Simulation summary

Crystal, Symmetry, System, Theory, Result
L10 VIr, -, "(100) biaxial strain, ε = -0.5%", DFT-PBEsol, calculated band gap Eg 0.00 eV
orthorhombic MgIn3Sc4Ni2, Amm2, -, MACE-MPA-0 (machine-learned potential), Voigt–Reuss–Hill shear modulus 26.47 GPa; Young's modulus E in the Hill approximation 69.73 GPa; highest Γ-point phonon frequency of the simulation cell 217.6 1/cm; ΔH_mix relative to Mg2Sc2Ni (I4/mmm) and In2Sc2Ni (I4/mmm) -36.42 meV per atom; Poisson's ratio νH in the Hill approximation 0.317; longitudinal acoustic velocity (polycrystalline average) 4.250 km s⁻¹